Compound  Case  Method  Remark  ΔE_ads (negative for stable adsorption) [eV]  E_ads − E_ads(clean surface), positive if weaker [eV]
atomic I adsorbed on Al/Sc-terminated Al3Sc(111) precovered with 6.0 I per nm²  1.16 nm² cell  rev-vdW-DF2  this method missed its lab check on clean surfaces  -2.31  0.75